{"compound": "CdHgZnSe3", "space_group": "Cm", "method": "Stillinger-Weber (force field)", "modulus of rigidity (Hill average) [GPa]": 25.31, "aggregate Young's modulus Y (VRH) [GPa]": 66.06, "ν (Hill average)": 0.305, "speed of sound (longitudinal, polycrystalline) [km s⁻¹]": 3.717, "transverse wave speed cT in a polycrystalline solid [km s⁻¹]": 1.969, "θD from elastic constants [K]": 220.9}
{"compound": "Ba2Rh(11-20) slab", "space_group": "P-3m1", "system": "8.8 Å thin film", "method": "r2SCAN+SOC", "remark": "doubtful", "D(E) averaged from about 0.2 eV below to about 0.2 eV above EF [states/eV per atom]": 0.880}
{"compound": "fluorite-type PtSn2", "method": "HSE06", "D(E) averaged from about 0.2 eV below to about 0.2 eV above EF [states/eV per atom]": 0.285, "mean carrier speed at the Fermi energy [10⁵ m/s]": 10.34}
{"compound": "CuSO3", "space_group": "C2/m", "system": "Va_O^{0} defect (3-fold site), simulation box of 30 atoms", "method": "r2SCAN+D3(BJ)", "cell spin magnetic moment [Bohr magnetons]": 0.000, "highest spin moment of any atom [Bohr magnetons]": 0.567}
{"compound": "NaSrVF6", "space_group": "P312", "system": "F_i^{0} defect, simulation box of 27 atoms", "method": "r²SCAN", "computed width of the largest electronic gap close to EF [eV]": 2.531, "computed E_gap (HOMO-LUMO) [eV]": 0.000}
{"compound": "La2PbI2", "space_group": "R-3m", "system": "sheet, 1 layer", "method": "r2SCAN+rVV10+SOC", "EA [eV]": 4.02}
{"compound": "LaIrRhSb2", "space_group": "P4/nmm", "method": "SevenNet-l3i5 (machine-learned potential)", "enthalpy of formation [eV per atom]": -0.75}
{"compound": "Ti2Ta2Zn", "space_group": "Fmmm", "system": "(001) surface, 11.0 Å film", "method": "HSE06", "E_vac − EF [eV]": 5.15}
{"compound": "InGaB3Sb5", "space_group": "Cm", "method": "PET-MAD-S 1.6 (machine-learned potential)", "enthalpy of formation [eV per atom]": 0.23}
{"compound": "ZnWN2", "space_group": "P63mc", "method": "PBEsol", "enthalpy of formation [eV per atom]": -0.47}
{"compound": "Sr5Ag3", "space_group": "Fmmm", "method": "r²SCAN", "lattice constant a [Å]": 11.92, "b [Å]": 11.92, "cell length c [Å]": 16.14}
{"compound": "V2In(1 0 0) slab", "space_group": "I4/mmm", "system": "6.3 Å thin film", "method": "LDA", "remark": "doubtful: it includes the strain energy of another functional's geometry", "surface energy [J/m^2]": 2.36}
{"compound": "FePd2O6", "space_group": "P-31m", "system": "nanosheet, thickness 1 layer", "method": "HSE12", "magnetic moment per atom [μB per atom]": 0.22}
{"compound": "Sr2Zn4Ga3Ge", "space_group": "C222", "system": "In_Ga defect (4-fold site), sublattice concentration 1/9", "method": "r²SCAN", "lattice constant a [Å]": 6.142, "b [Å]": 6.153, "cell length c [Å]": 10.86, "average distance from the impurity site to the 4 nearest atoms [Å]": 2.727, "change in average atomic volume [%]": 1.466}
{"compound": "Ti2TaW3N6", "space_group": "Pmm2", "system": "neutral N vacancy (next to 2 Ti and 4 W), 24-atom cell, from the pure elements", "method": "SCAN+rVV10", "remark": "doubtful: it includes the strain energy of another functional's geometry", "defect formation enthalpy ΔHf [eV]": 3.54}
{"compound": "Zr2TiSn", "space_group": "P4/mmm", "system": "Ta_Zr defect, sublattice concentration 1/16", "method": "PET-OMAD-S (machine-learned potential)", "substitution energy [eV]": 0.64}
{"compound": "zinc selenide (ZnSe)", "space_group": "Pmmn", "system": "(1 0 0) slab, 6.0 Å thin film", "method": "HSE03", "computed direct band gap [eV]": 2.667, "lab value": "bulk ZnSe (F-43m): band gap = 2.7 eV (bulk)"}
{"compound": "TiP2S6", "space_group": "R3", "system": "nanosheet, thickness 1 layer", "method": "LDA", "hole effective mass mh* harmonically averaged over directions [m_e]": 1.007}
{"compound": "Cd2In2O5(11-20) slab", "space_group": "R3m", "system": "5.3 Å thin film", "method": "r2SCAN+D3(BJ)", "remark": "doubtful: it includes the strain energy of another functional's geometry", "surface energy [J/m^2]": 1.18}
{"compound": "famatinite-type Cu3AsSe4", "system": "Cd_As defect, sublattice concentration 1/4", "method": "r²SCAN", "lattice constant a [Å]": 5.559, "cell length c [Å]": 11.17, "average distance from the impurity site to the 4 nearest atoms [Å]": 2.599, "change in average atomic volume [%]": 0.693}
{"compound": "Cu5In", "space_group": "Cmmm", "method": "r2SCAN+SOC", "volume per atom [Å3/atom]": 13.0}
{"compound": "K2ThF6", "space_group": "P-62m", "method": "r2SCAN+D4", "computed width of the largest electronic gap close to EF [eV]": 7.245, "computed E_gap (HOMO-LUMO) [eV]": 7.245}
{"compound": "LaNiCu2(11-20) slab", "space_group": "R3m", "system": "8.2 Å thin film", "method": "optB86b-vdW", "remark": "doubtful: it includes the strain energy of another functional's geometry", "surface energy [J/m^2]": 1.47}
{"compound": "15R-silicon carbide", "system": "Mn_Si defect (site 2 of 5), sublattice concentration 1/20", "method": "PBEsol", "cell spin magnetic moment [Bohr magnetons]": 3, "highest spin moment of any atom [Bohr magnetons]": 2.453}
{"compound": "thortveitite-type indium germanate", "space_group": "C2/m", "system": "W_In defect, sublattice concentration 1/6", "method": "HSE06", "remark": "doubtful: the cell isn't fully relaxed", "computed width of the largest electronic gap close to EF [eV]": 3.510, "computed E_gap (HOMO-LUMO) [eV]": 0.089, "cell spin magnetic moment [Bohr magnetons]": 3, "highest spin moment of any atom [Bohr magnetons]": 1.648, "lab value": "undoped In2Ge2O7 (C2/m): band gap = 4.43 eV"}
{"compound": "SrYSe2F(1 0 1) slab", "space_group": "P4/nmm", "system": "7.8 Å thin film", "method": "HSE06", "computed band gap [eV]": 2.17}
{"compound": "SrCaPb2Te4", "space_group": "P2/m", "system": "Sn_Pb defect (site 1 of 2), sublattice concentration 1/8", "method": "optPBE-vdW", "remark": "doubtful: it includes the strain energy of another functional's geometry", "substitution energy [eV]": 0.35}
{"compound": "ScGeTaO6", "space_group": "P42nm", "method": "PBEsol", "average electron effective mass [m_e]": 1.03}
{"compound": "BaSr2V3O9", "space_group": "P-3m1", "method": "r²SCAN", "computed band gap [eV]": 0.00}
{"compound": "SrCuGaSi2", "space_group": "I-4m2", "system": "C_i^{0} defect, supercell size: 25 atoms, reference: pure elements", "method": "HSE06", "remark": "doubtful: it includes the strain energy of another functional's geometry", "defect formation enthalpy ΔHf [eV]": 2.59}
{"compound": "YFePdSi2", "space_group": "I-4m2", "system": "Va_Pd^{0} defect, simulation box of 25 atoms", "method": "r²SCAN", "average outward relaxation of the first-neighbor shell around the defect [Å]": -0.361, "greatest distance moved by any host atom [Å]": 0.377}
{"compound": "Cu2CrSe4", "space_group": "I-42m", "system": "nanosheet, 2-layer", "method": "HSE06", "computed band gap [eV]": 0.94}